Computed values

crystal; space group; theory; effective mass of electrons [m_0]
BaBr3H3O3Sr2; R3, rhombohedral; r2SCAN; 0.36
cesium lanthanum indium sulfide Cs3LaIn2S6; Cm, monoclinic; r2SCAN; 0.34